{"formula": "Cu(110) surface carrying 2.8 adsorbed iodine atoms per nm², with no termination before adsorption", "case": "reaction I(g) → I(surface), cell area 0.72 nm²", "xc": "r2SCAN+rVV10", "remark": "this method missed its lab check", "mean reaction energy (from zero up to this coverage) [eV]": -3.36}
{"formula": "antipolar Pbca ZrO2 co-doped with 12.5% Y and 6.25% Ti on the cation sublattice and charge-compensated by 3.12% vacancies on the O sublattice", "case": "unstressed, disorder represented by a single Zr26Y4Ti2O62 quasirandom cell", "xc": "LDA", "remark": "not checked against measurements; the polar phase is strongly distorted", "energy relative to the polar Pca21 phase [meV per formula unit]": 2.6}
{"formula": "loss of one H atom from adsorbed BH2Cl to the Ru(0001) surface, leaving BHCl* and H*", "xc": "harmonic transition-state theory on optB88-vdW//rev-vdW-DF2", "remark": "the same calculation in rev-vdW-DF2 missed its lab check on barriers", "log10 of the forward rate constant in s⁻¹ (200 °C)": 12.0, "log10 of the forward rate constant in s⁻¹ (300 °C)": 12.3, "log10 of the forward rate constant in s⁻¹ (400 °C)": 12.5, "log10 of the backward rate constant in s⁻¹ (300 °C, per site at unit coverages)": 11.8, "log10 of the reaction probability per collision from the gas (300 °C)": 0.0}
{"formula": "one Cr atom on free-standing graphene with a single C vacancy, at 2% biaxial tension", "xc": "rev-vdW-DF2 on r2SCAN+rVV10 geometries", "remark": "not checked against measurements", "barrier to pass through the sheet from where it lands [eV]": 2.68}